Ba6Au2HI3 (space group C2/m, #12); r²SCAN+rVV10; D(E_F) with spin-orbit interaction: 0.13 per eV per atom
Y3RhPt2Ga2Sn (space group Amm2, #38); r2SCAN meta-GGA; D(E_F) with spin-orbit interaction: 0.57 per eV per atom
Hf6CrSi2 (space group P-62m, #189); r2SCAN meta-GGA; D(E_F) with spin-orbit interaction: 0.68 per eV per atom; atomization energy per atom with SOC: 5.82 eV/atom
Y2Ni2Pt5Ga (space group P4/mbm, #127); r2SCAN meta-GGA; D(E_F) with spin-orbit interaction: 0.63 per eV per atom
HfTiCN (space group R3m, #160); r2SCAN meta-GGA; D(E_F) with spin-orbit interaction: 0.30 per eV per atom; atomization energy per atom with SOC: 7.26 eV/atom
Pt6Cu5In (space group P2/m, #10); r2SCAN meta-GGA; D(E_F) with spin-orbit interaction: 0.46 per eV per atom
MgAu5As (space group P4/mmm, #123); r2SCAN meta-GGA; D(E_F) with spin-orbit interaction: 0.32 per eV per atom
CrPdPt6 (space group P4/mmm, #123); r2SCAN meta-GGA; D(E_F) with spin-orbit interaction: 1.26 per eV per atom
Bi2PtIrO8 (space group P2/m, #10); r2SCAN meta-GGA; D(E_F) with spin-orbit interaction: 0.19 per eV per atom
La2Ir4Sb3As (space group P-4m2, #115); r2SCAN meta-GGA; D(E_F) with spin-orbit interaction: 0.56 per eV per atom
Ca3Ir (space group Pnma, #62); r2SCAN meta-GGA; D(E_F) with spin-orbit interaction: 0.41 per eV per atom; atomization energy per atom with SOC: 3.46 eV/atom
Ag2Nb3TeSe6 (space group Amm2, #38); r2SCAN meta-GGA; D(E_F) with spin-orbit interaction: 0.35 per eV per atom
Au7Al (space group Fm-3m, #225); r2SCAN meta-GGA; D(E_F) with spin-orbit interaction: 0.31 per eV per atom
Y2Ru3Ir (space group P6_3/mmc, #194); r2SCAN meta-GGA; D(E_F) with spin-orbit interaction: 0.84 per eV per atom; atomization energy per atom with SOC: 5.96 eV/atom
TiWMn (space group Cmcm, #63); r2SCAN meta-GGA; D(E_F) with spin-orbit interaction: 0.40 per eV per atom; atomization energy per atom with SOC: 5.19 eV/atom
Zr2TeSe2 (space group C2/c, #15); r2SCAN meta-GGA; D(E_F) with spin-orbit interaction: 0.57 per eV per atom